DFT results

Calculations on a (010) slab of Au2 Rh1 Sr8 (space group C2/m, No. 12) (9.6 Å film) with r2SCAN meta-GGA yield a mean distance to the nearest neighbour of 3.015 Å, a distance between the film's outermost nuclei of 8.734 Å and a shortest distance between two atoms of 2.879 Å.

Calculations on a (11-20) surface slab of C2 Ta2 V1 (about 9 Å thick (on the ordered crystal's own axes), with Nb for the outermost Ta) with DFT (PBEsol) yield a mean distance to the nearest neighbour of 2.052 Å, a height between the outermost atoms of 7.636 Å and a distance from a replaced site to the nearest atom of the rest of the film of 2.018 Å.

Calculations on a (100) slab of Ca4 Rh2 Zn3 (space group C2/m, No. 12) (14.5 Å film) with r2SCAN meta-GGA yield a mean distance to the nearest neighbour of 2.688 Å, a distance between the film's outermost nuclei of 13.71 Å and a shortest distance between two atoms of 2.546 Å.

With r2SCAN meta-GGA, we obtain for a (001) slab of Rb2 Se5 V1 (space group C2, No. 5) (14.8 Å film) (remark: not the ground state) a mean distance to the nearest neighbour of 2.608 Å, a distance between the film's outermost nuclei of 13.63 Å and a shortest distance between two atoms of 2.229 Å.